Formula	Space group	System	Functional	Remark	Result
Ir4CoPtNi2	#115	SL with (m, n) = (1, 1)	WC	-	D(E) averaged from about 0.4 eV below to about 0.4 eV above EF 1.249 states/eV per atom
La2Y2GePTe2	#65	SL with (m, n) = (1, 1)	DFT-PBEsol	-	D(E) averaged from about 0.4 eV below to about 0.4 eV above EF 0.336 states/eV per atom
MnFeCoGa	Pmm2	2 + 2 superlattice	DFT-r2SCAN	-	D(E) averaged from about 0.4 eV below to about 0.4 eV above EF 0.672 states/eV per atom; spin polarization ratio near the Fermi energy -44.75 %; maximum spin magnetic moment on a single atom 3.601 μB
Sr2MgZnN	P4/mmm	-	revTPSS	-	D(E) averaged from about 0.4 eV below to about 0.4 eV above EF 0.681 states/eV per atom
MoP2	Cmc21	-	r²SCAN+D3(BJ)	-	D(E) averaged from about 0.4 eV below to about 0.4 eV above EF 0.163 states/eV per atom
Sc2Ti2GaGe	#99	SL with (m, n) = (1, 1)	DFT-PBEsol	-	D(E) averaged from about 0.4 eV below to about 0.4 eV above EF 1.000 states/eV per atom; spin polarization ratio near the Fermi energy -2.43 %; maximum spin magnetic moment on a single atom 0.172 μB
Nb2V2CrMoAl2	#6	SL with (m, n) = (1, 1)	DFT-r2SCAN	doubtful: the average over energy may be far from the value at the Fermi level itself, and can even change the other way	D(E) averaged from about 0.4 eV below to about 0.4 eV above EF 0.929 states/eV per atom
ZrVPt4Ga2	P-3m1	2 + 2 superlattice	WC	-	D(E) averaged from about 0.4 eV below to about 0.4 eV above EF 0.571 states/eV per atom
MnB	I41/amd	-	DFT-r2SCAN	-	D(E) averaged from about 0.4 eV below to about 0.4 eV above EF 0.367 states/eV per atom; spin polarization ratio near the Fermi energy 10.36 %; maximum spin magnetic moment on a single atom 2.262 μB
La2ZrTiSi2	#115	-	BEEF-vdW	-	D(E) averaged from about 0.4 eV below to about 0.4 eV above EF 1.251 states/eV per atom
Ag2In2SeSTe2	R3m	1 + 1 superlattice	MS-PBEl	-	D(E) averaged from about 0.4 eV below to about 0.4 eV above EF 0.290 states/eV per atom
TaTeSe3	Ama2	-	DFT (LDA)	-	D(E) averaged from about 0.4 eV below to about 0.4 eV above EF 0.322 states/eV per atom
TiRh4ZnCdAl	P4/mmm	3 + 3 superlattice	DFT-PBEsol	-	D(E) averaged from about 0.4 eV below to about 0.4 eV above EF 0.275 states/eV per atom
BaLi2Ga	R-3m	-	mBEEF	-	D(E) averaged from about 0.4 eV below to about 0.4 eV above EF 0.684 states/eV per atom
Ba2AgIrS4	#38	SL with (m, n) = (2, 2)	DFT-PBEsol	-	D(E) averaged from about 0.4 eV below to about 0.4 eV above EF 0.473 states/eV per atom; G_VRH 21.41 GPa; polycrystalline Young's modulus (Hill) 55.65 GPa; ν_VRH 0.300; longitudinal sound velocity vl (polycrystalline) 3.560 km/s; transverse sound velocity vt of the polycrystalline aggregate 1.904 km/s
CrMnAsP	#6	SL with (m, n) = (1, 1)	HSE12	-	D(E) averaged from about 0.4 eV below to about 0.4 eV above EF 0.262 states/eV per atom; spin polarization ratio near the Fermi energy -41.93 %; maximum spin magnetic moment on a single atom 3.275 μB
LiPdCu6	#123	SL with (m, n) = (1, 1)	DFT-HSE06	-	D(E) averaged from about 0.4 eV below to about 0.4 eV above EF 0.203 states/eV per atom
Zn2Si	#225	-	DFT-HSE06	-	D(E) averaged from about 0.4 eV below to about 0.4 eV above EF 0.166 states/eV per atom
HfZrNi2Cu2Al2	#156	SL with (m, n) = (1, 1)	optB86b-vdW	-	D(E) averaged from about 0.4 eV below to about 0.4 eV above EF 0.523 states/eV per atom
CrCoGe	#194	-	LAK	-	D(E) averaged from about 0.4 eV below to about 0.4 eV above EF 0.515 states/eV per atom; spin polarization ratio near the Fermi energy 22.66 %; maximum spin magnetic moment on a single atom 2.728 μB
half-Heusler TmPtSb	-	-	PBEsol+U	doubtful: the run may have ended in a false, metastable or unconverged electronic or spin state	D(E) averaged from about 0.4 eV below to about 0.4 eV above EF 1.711 states/eV per atom; spin polarization ratio near the Fermi energy -81.11 %; maximum spin magnetic moment on a single atom 1.648 μB
CoRuNiAl	#123	SL with (m, n) = (2, 2)	DFT-PBEsol	-	D(E) averaged from about 0.4 eV below to about 0.4 eV above EF 1.123 states/eV per atom; spin polarization ratio near the Fermi energy -26.08 %; maximum spin magnetic moment on a single atom 1.070 μB
SrHgBi	#186	-	DFT-HSE06	doubtful	D(E) averaged from about 0.4 eV below to about 0.4 eV above EF 0.363 states/eV per atom; single-crystal elastic constant C11 48.57 GPa; single-crystal elastic constant C12 69.78 GPa; single-crystal elastic constant C13 12.18 GPa; single-crystal elastic constant C33 37.40 GPa; single-crystal elastic constant C44 15.99 GPa
VZnGa2	I-4m2	-	vdW-DF	-	D(E) averaged from about 0.4 eV below to about 0.4 eV above EF 0.550 states/eV per atom
TiRhCu4	#216	-	r²SCAN+rVV10	doubtful: the average over energy may be far from the value at the Fermi level itself, and can even change the other way	D(E) averaged from about 0.4 eV below to about 0.4 eV above EF 0.608 states/eV per atom
IrRhSi2	#31	SL with (m, n) = (2, 2)	SCAN	-	D(E) averaged from about 0.4 eV below to about 0.4 eV above EF 0.307 states/eV per atom
Ti4GeBCP	#156	SL with (m, n) = (1, 1)	LAK	-	D(E) averaged from about 0.4 eV below to about 0.4 eV above EF 0.427 states/eV per atom
Ti2ON	#123	-	rMS-RPBEl	-	D(E) averaged from about 0.4 eV below to about 0.4 eV above EF 0.543 states/eV per atom
orthorhombic W2C	-	-	DFT-PBEsol	-	D(E) averaged from about 0.4 eV below to about 0.4 eV above EF 0.479 states/eV per atom
VMnCr	#65	SL with (m, n) = (1, 1)	DFT-PBEsol	-	D(E) averaged from about 0.4 eV below to about 0.4 eV above EF 0.886 states/eV per atom
MoWFe6	C2/m	2 + 2 superlattice	DFT-r2SCAN	doubtful	D(E) averaged from about 0.4 eV below to about 0.4 eV above EF 0.703 states/eV per atom; spin polarization ratio near the Fermi energy 25.98 %; maximum spin magnetic moment on a single atom 2.741 μB
Nb2IrPtSi2	#14	SL with (m, n) = (2, 2)	DFT-PBEsol	-	D(E) averaged from about 0.4 eV below to about 0.4 eV above EF 0.475 states/eV per atom; G_VRH 118.2 GPa; polycrystalline Young's modulus (Hill) 306.5 GPa; ν_VRH 0.296; longitudinal sound velocity vl (polycrystalline) 5.883 km/s; transverse sound velocity vt of the polycrystalline aggregate 3.167 km/s